First-principles data

| formula | system | theory | net spin on all the Ge atoms [electrons] | net spin on all the Ni atoms [electrons] | net spin on all the Si atoms [electrons] |
|---|---|---|---|---|---|
| zinc-blende Si0.5Ge0.5 | Ni at the Si position (Ni(Si)), ordered alloy, near-C3v defect with charge q = -2 and electron spin S = 1 | HSE06 | 0.40 | 1.30 | 0.30 |